Computed values

[r²SCAN+D3(BJ)] C4H10Cl2N10Zn (space group C2/c), +2.4% biaxial strain in the (001) plane: calculated band gap = 4.65 eV
[rev-vdW-DF2] Ni2FeV (space group P4/mmm), (001) plane strained biaxially by +1% (remark: doubtful): calculated band gap = 0.00 eV
[HSE] MgSnSe2 (space group Pmc2_1), constrained to the PbMgSe2 lattice: calculated band gap = 2.11 eV
[MVS] Pb3STeSe (space group C2/m), (100) plane strained biaxially by -2.4%: calculated band gap = 0.44 eV